DFT results

transition-state theory on optB88-vdW//r²SCAN+rVV10 gives the reaction C2H2N3* + H2O → triazole + OH* at a full inhibitor layer of 1,2,4-triazole (bound by triazole + OH* → C2H2N3* + H2O; 3.4 per nm²) on a-SiO2 with an OH site density of 4.1 sites/nm² (1.45 nm² supercell, gas pressure 10 Pa) (remark: r2SCAN+rVV10 missed its lab check on layers' densities and losses; one patch of a glass that a learned potential made; the slab has a lower form) an Arrhenius activation energy of the reaction from the adsorbed state at 250 °C of 0.21 eV, a base-10 logarithm of the unimolecular rate constant from the adsorbed state in s⁻¹ at 250 °C of 11.1, a log10(k_−1/s⁻¹) for the reverse step at 250 °C of 5.6, an Arrhenius desorption energy E_des of the gaseous product, T = 250 °C of 0.65 eV, a log10(k_des/s⁻¹) of the gaseous product at 250 °C of 10.4 and a log10 of the reactive sticking probability at 250 °C of -1.0.